Mo7 W5 (space group #10), (001) plane strained biaxially by +2%, remaining dimensions unchanged / PBEsol / strain energy per atom: 24.35 meV atom⁻¹ / ⟨σ∥⟩ (tension positive): 12.47 GPa
Fe5 Hf1 (space group #216), (001) biaxial strain, ε = +1% / LDA / strain energy per atom: 2.116 meV atom⁻¹ / ⟨σ∥⟩ (tension positive): 2.976 GPa
pyrite-type lead(IV) oxide, +1.5% uniaxial deformation along [001] / r²SCAN / strain energy per atom: 1.188 meV atom⁻¹ / uniaxial stress (tension positive): 2.119 GPa
A-type lanthana, -2% uniaxial deformation along [11-20] / LAK / strain energy per atom: 1.890 meV atom⁻¹ / uniaxial stress (tension positive): -1.638 GPa